We ran DFT-r2SCAN on Na2Tl2MnO6 (C2/m, no. 12) and found that its largest spin moment within a sphere is 2.56 μB. We ran DFT-r2SCAN on Cu2Cr3SbS8 (R-3m, no. 166) and found that its largest spin moment within a sphere is 2.73 μB. When La12Fe6Ge (Im-3, no. 204) is calculated with DFT-r2SCAN, the largest spin moment within a sphere is 2.39 μB. We ran r2SCAN+rVV10 on GdSeAt (Pmmn) and found that its largest spin moment within a sphere is 6.99 μB. When Ca2Co2Ge2N (C2/m, no. 12) is calculated with DFT-r2SCAN, the largest spin moment within a sphere is 1.10 μB. When C12H12Br6N6Re (P-1, no. 2) is calculated with r2SCAN+rVV10, the largest spin moment within a sphere is 1.97 μB. We ran DFT-r2SCAN on La2MgTcO6 (C2/m) and found that its largest spin moment within a sphere is 1.65 μB. When CaIrO3-type sodium nickel trifluoride is calculated with r2SCAN+U, the largest spin moment within a sphere is 1.74 μB, the mean spin splitting in the top 1 eV of filled states is 0.007 eV, the mean spin splitting in the bottom 1 eV of empty states is 0.004 eV and the best other order less best altermagnet is 0.0 meV per magnetic atom. Experiment gives NaNiF3 (orthorhombic, Pnma) an ordered moment of 2 μB (for Ni, 4.2 K). When Tl2IrF6 (P-3m1, no. 164) is calculated with DFT-r2SCAN, the largest spin moment within a sphere is 0.52 μB. When Ti2V2In (I4/mmm, no. 139) is calculated with DFT-r2SCAN, the largest spin moment within a sphere is 1.55 μB. When Heusler Fe2TiSb is calculated with DFT-r2SCAN, the largest spin moment within a sphere is 1.72 μB. We ran DFT-r2SCAN on Y2MnIr3 (P6_3/mmc, no. 194) and found that its largest spin moment within a sphere is 3.48 μB and its best other order less best altermagnet is -53 meV per magnetic atom. When RbMnScTe3 (Cmcm) is calculated with r2SCAN+rVV10, the largest spin moment within a sphere is 4.19 μB. When K2AgCuBr5 (Cmc2_1, no. 36) is calculated with r2SCAN+U+rVV10, the largest spin moment within a sphere is 0.30 μB and the best other order less best altermagnet is -4.3 meV per magnetic atom. When MgFeP (P4/nmm) is calculated with DFT-r2SCAN, the largest spin moment within a sphere is 2.81 μB. We ran r2SCAN+rVV10 on RbTlTcBr6 (C2/c, no. 15) and found that its largest spin moment within a sphere is 2.15 μB.